HSE06 on r2SCAN geometries run on low-density a-InGaZnO4 (ρ = 5.24 g/cm³), In atom (neighbours O at 2.05, 2.17, 2.18, 2.19, 2.29 and 2.60 Å; nearest metal Zn at 3.14 Å; 4.47 Å from the defect) at an O vacancy (charge +1; the missing O was bonded to 2 Ga and 1 Zn; nearest metals Ga at 1.8 Å, Ga at 1.8 Å, Zn at 2.2 Å, Ga at 3.2 Å and In at 3.4 Å) (remark: not checked against measurements; a learned potential made the glass; this method's Ga and In couplings were 30 to 70% too small in two measured radicals; the isotropic part lacks core polarization; this form is never the stable one in HSE06) finished: isotropic ¹¹⁵In hyperfine coupling = 80.7 MHz, principal ¹¹⁵In hyperfine value (smallest in size) = 78.2 MHz, principal ¹¹⁵In hyperfine value (middle in size) = 78.3 MHz, principal ¹¹⁵In hyperfine value (largest in size) = 85.5 MHz